Compound & Space group & Case & Theory & Calculated smallest direct gap [eV] \\
\hline
GaBiO$_4$ & P3$_1$21 & +1.5% biaxial strain parallel to (0001) & HSE06@PBE & 2.409 \\
W$_4$S$_5$Se$_3$ & Pm & Pm site ordering, fraction of unlike pairs = 40% & PBE+D3(BJ) & 1.282 \\